{"formula": "freestanding anatase (I41/amd) TiO2 (112) slab with 6 cation layers", "case": "H2O coverage of 4 per 29 Å² on each side", "xc": "LDA on r2SCAN+rVV10 geometries", "remark": "not checked against measurements; some molecules are loosely bound and turn easily; sensitive to the arrangement of H", "magnitude of the vacuum-level offset between the two faces [eV]": 0.00}
{"formula": "a free-standing (100) film of 6 cation layers cut from antipolar orthorhombic (Pbca) Hf0.5Zr0.5O2", "case": "indexed on a 10.0 × 5.2 × 5.1 Å cell, Hf and Zr in alternate planes, with 2 × (O replaced by NH) on each face per 27 Å² cell", "xc": "r2SCAN on r2SCAN+rVV10 geometries", "remark": "not checked against measurements; sensitive to the arrangement of H", "magnitude of the vacuum-level offset between the two faces [eV]": 0.00}
{"formula": "a free-standing (100) film of 8 cation layers cut from tetragonal (P42/nmc) ZrO2", "case": "indexed on a 3.6 × 3.6 × 5.2 Å cell, with 1 HF taken up on each face per 37 Å² cell", "xc": "r2SCAN on r2SCAN+rVV10 geometries", "remark": "not checked against measurements; sensitive to the arrangement of H", "magnitude of the vacuum-level offset between the two faces [eV]": 0.00}
{"formula": "a free-standing (100) film of 6 cation layers cut from θ (C2/m) Al2O3", "case": "indexed on a 11.8 × 2.9 × 5.6 Å cell, 2×1 cell, with 1 H2O taken up on each face per 33 Å² cell", "xc": "r2SCAN on r2SCAN+rVV10 geometries", "remark": "not checked against measurements; sensitive to the arrangement of H", "magnitude of the vacuum-level offset between the two faces [eV]": 0.01}
{"formula": "isolated slab with 6 metal-atom layers built from bulk P42/nmc HfO2 in the (110) orientation", "case": "orientation given for a 3.6 × 3.6 × 5.2 Å bulk cell, each surface carrying 3 adsorbed H2O per 26 Å²", "xc": "HSE06 on r2SCAN+rVV10 geometries", "remark": "not checked against measurements; some molecules are loosely bound and turn easily; sensitive to the arrangement of H", "magnitude of the vacuum-level offset between the two faces [eV]": 0.01}
{"formula": "unsupported (11-20) nanosheet of 10 cation layers taken from the wurtzite polymorph of AlN (P6_3mc)", "case": "HF coverage of 1 per 27 Å² on each side", "xc": "LDA on r2SCAN+rVV10 geometries", "remark": "not checked against measurements; sensitive to the arrangement of H", "magnitude of the vacuum-level offset between the two faces [eV]": 0.01}
{"formula": "unsupported MgO(110) film (NaCl structure, Fm-3m, 10 cation layers)", "case": "2 by 2 cell, each surface having taken up 1 H2O for every 50 Å²", "xc": "PBEsol on r2SCAN+rVV10 geometries", "remark": "not checked against measurements; sensitive to the arrangement of H", "magnitude of the vacuum-level offset between the two faces [eV]": 0.01}
{"formula": "a free-standing (110) film of 4 cation layers cut from rutile (P42/mnm) SnO2", "case": "2×1 cell, with 2 HCl taken up on each face per 43 Å² cell", "xc": "r2SCAN on r2SCAN+rVV10 geometries", "remark": "not checked against measurements; sensitive to the arrangement of H", "magnitude of the vacuum-level offset between the two faces [eV]": 0.00}